When hfac adsorbed on Al/Cu-terminated η2-CuAl(001) (axes b < c < a) (hfac: hexafluoroacetylacetonate) is calculated with rev-vdW-DF2 (remark: some starts fell apart, so it may be short-lived), the d(O_ads–Al_surf), shortest is 1.75 Å, the d(C_ads–Al_surf), shortest is 2.13 Å, the longest intra-adsorbate O-C bond length is 1.40 Å, the r_max(C–C), adsorbate-internal bonds is 1.52 Å and the longest intra-adsorbate C-F bond length is 1.40 Å.